Sr2H3I(10-11) surface (P-3m1, #164), outermost layer a half layer of H, subsurface H and Sr2I, from the bulk band edges
functional: HSE06
valence band maximum below the vacuum level: 4.33 eV

(In0.104Al0.896)2O3 (R-3c, #167), randomly substituted solid solution
functional: r2SCAN
average In–O nearest-neighbor distance: 2.11 angstrom
average Al–O nearest-neighbor distance: 1.93 angstrom

ZrGe2O6(110) surface (C2/c, #15), outermost layer O, subsurface O and Zr, from the bulk band edges
functional: r2SCAN
E_vac − E_CBM: 2.73 eV

ErNi4Au (F-43m), (110) surface, ending in 2 Ni over ErNi2Au
functional: r2SCAN
E_vac − EF: 4.12 eV